Q: What does PBE give for the (100) surface plane of orthorhombic ordered Ge$_{0.5}$Si$_{0.5}$O$_{2}$ [Cmmm, No. 65] (9.2 Å thin film)?
A: The ionization energy is 7.76 eV.

Task: estimate the PBE+D3(BJ) result for the (010) surface plane of orthorhombic zinc silicon nitride (15.8 Å thin film).
Answer: ionization energy 6.03 eV

Q: What does PBE give for the (100) surface plane of orthorhombic magnesium silicon nitride (13.3 Å thin film)?
A: The ionization energy is 4.78 eV.

Q: What does PBE give for the (11-20) surface of Al2PAs [P3m1] (7.9 Å film)?
A: The ionization energy is 5.66 eV.